First-principles data

RhLaSiN (100) (P4/nmm) (4.0 Å film) was studied in PBEsol+DMFT, where its largest lasting moment of a d shell in the paramagnet equals 0.028 μB, its largest instantaneous moment of a d shell equals 1.111 μB and its mass enhancement of the quasiparticles equals 1.031. CrB-type MnB was studied in PBEsol+DMFT, where its largest lasting moment of a d shell in the paramagnet equals 1.263 μB, its largest instantaneous moment of a d shell equals 2.245 μB and its mass enhancement of the quasiparticles equals 3.098. An As atom occupying a Se lattice site in PdSe (P4₂/mmc) (12.5% As) was studied in PBEsol+DMFT, where its largest lasting moment of a d shell in the paramagnet equals 0.024 μB and its largest instantaneous moment of a d shell equals 0.814 μB. Ta₄WCrZr₂C₈ (P-1) was studied in PBEsol+DMFT, where its largest lasting moment of a d shell in the paramagnet equals 1.614 μB, its largest instantaneous moment of a d shell equals 2.419 μB and its mass enhancement of the quasiparticles equals 2.302. A Ga atom occupying a Sb lattice site in A15 V₃Sb (1 in 8) was studied in PBEsol+DMFT, where its largest lasting moment of a d shell in the paramagnet equals 0.191 μB and its largest instantaneous moment of a d shell equals 1.917 μB. Within PBEsol+DMFT, AlCu₂AgS₄ (I-42m) is found to have a largest lasting moment of a d shell in the paramagnet of 0.029 μB and a largest instantaneous moment of a d shell of 0.450 μB. Within PBEsol+DMFT, a neutral S-on-Cr antisite in CuZnCr4S8 (I-4m2) (28-atom cell) is found to have a largest lasting moment of a d shell in the paramagnet of 3.038 μB and a largest instantaneous moment of a d shell of 3.274 μB. Within PBEsol+DMFT, a Ru atom occupying an Ag lattice site in chalcopyrite AlAgTe₂ (1 in 8) is found to have a largest lasting moment of a d shell in the paramagnet of 2.513 μB and a largest instantaneous moment of a d shell of 2.634 μB. Within PBEsol+DMFT, VMoTe₄ (P-3m1) is found to have a largest lasting moment of a d shell in the paramagnet of 0.776 μB and a largest instantaneous moment of a d shell of 2.006 μB. A neutral O-site vacancy (next to 2 Ga and 2 V) in Ga₂VO₄ (Imma) (28-atom cell) was studied in PBEsol+DMFT, where its largest lasting moment of a d shell in the paramagnet equals 2.905 μB and its largest instantaneous moment of a d shell equals 2.991 μB. Ni₄Co₃ (I4/mmm) was studied in PBEsol+DMFT, where its largest lasting moment of a d shell in the paramagnet equals 1.111 μB and its largest instantaneous moment of a d shell equals 1.687 μB. Within PBEsol+DMFT, a Zn atom occupying an Al lattice site (13-fold site) in Al₉Mn₃Si (P6₃/mmc) (1 in 18) is found to have a largest lasting moment of a d shell in the paramagnet of 0.977 μB and a largest instantaneous moment of a d shell of 2.118 μB.